DFT results

a bilayer of GaSe-type In2SSe (Se-In-In-S from the bottom) on GaSe-type In2SSe (S-In-In-Se from the bottom) sliding from AbbA BaaB to AbbA CbbC stacking, sites lettered from the bottom, anions in capitals by DFT (LDA) (remark: not checked against measurements; the LDA lacks long-range dispersion) => interlayer binding energy (in AbbA CbbC stacking) 10.00 meV/Å²
monolayer ZrSe2 supported by a polar CuBiP2Se6 monolayer, √3×√3 supercell stacked on 1×1 with a 30° rotation, lattice mismatch taken up by the polar layer, whose dipole points away from the ZrSe2 on its side without Cu by rev-vdW-DF2 (remark: not checked against measurements; sensitive to the choice of valence shells) => layer-layer binding energy 19.30 meV Å⁻², interlayer distance between facing atomic planes 3.070 Å
bilayer of MoSiGeN4 (N-Ge-N-Mo-N-Si-N from the bottom) on MoSiGeN4 (N-Si-N-Mo-N-Ge-N from the bottom) sliding from AbBcBbA BcCaCcB to AbBcBbA CaAbAaC stacking, stacking sequence read from the bottom up, capital letters denote anions by rev-vdW-DF2 (remark: not checked against measurements; this method probably binds layers somewhat too strongly) => layer-layer binding energy 20.81 meV Å⁻², sliding barrier ΔE 12.02 meV per unit cell, activation energy per unit area for layer sliding 1.590 meV Å⁻²
4-monolayer-thick MoS2 film stacked AbA/BcB/AbA/BcB from bottom to top, stacking sequence read from the bottom up, capital letters denote anions by optB86b-vdW (remark: not checked against measurements; this method probably binds layers somewhat too strongly) => E_b per interface 25.22 meV Å⁻²
monolayer WS2 on a polar monolayer of α-In2Se3-type Al2Se3, 2×2 on √3×√3 cells, rotated by 30°, the polar layer strained to fit, the polar layer's dipole towards WS2, which lies on its fourfold side by rev-vdW-DF2 (remark: not checked against measurements; sensitive to the choice of valence shells) => layer-layer binding energy 16.31 meV Å⁻², interlayer distance between facing atomic planes 3.420 Å
SnSe2/In2Te3 heterobilayer with polar α-In2Se3-type In2Te3, 2×2 top layer, 30° interlayer rotation, √3×√3 polar bottom layer strained to fit, its intrinsic dipole pointing to SnSe2 above its fourfold side by r²SCAN+rVV10 (remark: not checked against measurements; rough, as the gap is nearly or fully closed) => layer-layer binding energy 11.97 meV Å⁻², interlayer distance between facing atomic planes 3.590 Å, electrostatic potential offset of the upper vacuum from the lower vacuum 0.630 V, charge transfer in electrons from the polar layer to SnSe2 8.29 ×10¹² cm⁻²
a parallel bilayer of CdCl2 on GaSe sliding from AbbA BcA to AbbA CaB stacking, sites lettered from the bottom, anions in capitals, strained to a common lattice by rev-vdW-DF2 (remark: not checked against measurements; sensitive to the choice of valence shells) => interlayer binding energy (in AbbA CaB stacking) 13.46 meV/Å², sliding barrier out of AbbA CaB stacking 13.33 meV per unit cell, sliding barrier per area (out of AbbA CaB stacking) 1.067 meV/Å², sliding barrier out of AbbA BcA stacking 12.29 meV per unit cell, peak interlayer shear stress (out of AbbA CaB stacking) 247 MPa
a stack of MoS2, MoS2 and WS2 (bottom to top) in AbA BcB CbC stacking, sites lettered from the bottom, anions in capitals, strained to a common lattice by optB86b-vdW (remark: not checked against measurements; this method probably binds layers somewhat too strongly) => E_b per interface 25.27 meV Å⁻²
stack of α-In2Se3 (fourfold side down), α-In2Se3 (fourfold side down) and α-In2Se3 (fourfold side up) (bottom to top) in AbBcA CaAbC BaCcB stacking, stacking sequence read from the bottom up, capital letters denote anions by rev-vdW-DF2 (remark: not checked against measurements; rough, as the gap is nearly or fully closed; sensitive to the choice of valence shells) => E_b per interface 16.94 meV Å⁻²
4-layer stack of WSi2N4 in AbBcBbA CaAbAaC AbBcBbA BcCaCcB stacking, stacking sequence read from the bottom up, capital letters denote anions by DFT (LDA) (remark: not checked against measurements; the LDA lacks long-range dispersion) => E_b per interface 9.83 meV Å⁻²
6-layer stack of BN in Ab Ca Ab Bc Ca Ab stacking, stacking sequence read from the bottom up, capital letters denote anions by rev-vdW-DF2 (remark: not checked against measurements; this method probably binds layers somewhat too strongly) => E_b per interface 21.42 meV Å⁻²
Ga2SSe (GaSe structure) bilayer, layers ordered Se-Ga-Ga-S then S-Ga-Ga-Se going up, under AbbA BccB → AbbA CaaC sliding, stacking sequence read from the bottom up, capital letters denote anions by DFT (LDA) (remark: not checked against measurements; the LDA lacks long-range dispersion) => layer-layer binding energy 8.70 meV Å⁻²
monolayer SnS2 supported by a polar CuBiP2S6 monolayer, √3×√3 supercell stacked on 1×1 with a 30° rotation, lattice mismatch taken up by the polar layer, whose dipole points towards the SnS2 on its side with Cu by optB86b-vdW (remark: not checked against measurements; this method probably binds layers somewhat too strongly) => layer-layer binding energy 20.40 meV Å⁻²
bilayer of WSiGeN4 (N-Si-N-W-N-Ge-N from the bottom) on WSiGeN4 (N-Ge-N-W-N-Si-N from the bottom) sliding from AbBcBbA BaAcAaB to AbBcBbA CbBaBbC stacking, stacking sequence read from the bottom up, capital letters denote anions by rev-vdW-DF2 (remark: not checked against measurements; this method probably binds layers somewhat too strongly) => interlayer binding energy (in AbBcBbA BaAcAaB stacking) 26.85 meV/Å², sliding barrier (out of AbBcBbA BaAcAaB stacking) 49.52 meV per unit cell, sliding barrier per area (out of AbBcBbA BaAcAaB stacking) 6.531 meV/Å², sliding barrier (out of AbBcBbA CbBaBbC stacking) 0.43 meV per unit cell